Formula; Case; Functional; Remark; Change in adsorption energy from the clean surface (positive if weaker) [eV]
Mo((CH3)3CN)2Cl2 adsorbed on Mo(110) precovered with 5.7 CH3 per nm²; supercell area of 1.75 nm²; optB88-vdW//rev-vdW-DF2; "the same calculation in rev-vdW-DF2 missed its lab check on clean surfaces; a ligand has nearly left the adsorbed molecule; an adsorbed state may be short-lived; it may split as it lands"; 2.74
Ru(dmpd)2 adsorbed on Ru(10-15) precovered with 5.9 NH per nm²; 1.69 nm² cell, dmpd: 2,4-dimethylpentadienyl; optB88-vdW//rev-vdW-DF2; "the same calculation in rev-vdW-DF2 missed its lab check on clean surfaces; the layer rearranges into a higher form than its reference, and a lower one may exist; an adsorbed state may be short-lived; the search may have missed a lower arrangement of the layer"; 2.70
HCO adsorbate on the Ir(211) slab with a pre-existing adlayer of 1.6 Cp rings/nm²; supercell area of 1.82 nm²; RPBE//rev-vdW-DF2; "the same calculation in rev-vdW-DF2 missed its lab check on clean surfaces; the clean surface's cell may differ in width"; 0.05
atomic H adsorbed on Rh(211) precovered with 1.7 acac per nm²; 1.78 nm² cell, acac: acetylacetonate; r2SCAN+rVV10//rev-vdW-DF2; "the same calculation in rev-vdW-DF2 missed its lab check on clean surfaces; the slab's lower magnetic state isn't used; the clean surface's cell may differ in width"; -0.01
SiH₂I adsorbed on Ni/Si-terminated NiSi(111) precovered with 1.9 dmap per nm²; 1.54 nm² cell, dmap: 1-dimethylamino-2-propoxide; optB88-vdW//rev-vdW-DF2; "the same calculation in rev-vdW-DF2 missed its lab check on clean surfaces; the layer has a lower arrangement that the search missed; the clean surface's cell may differ in width"; -0.12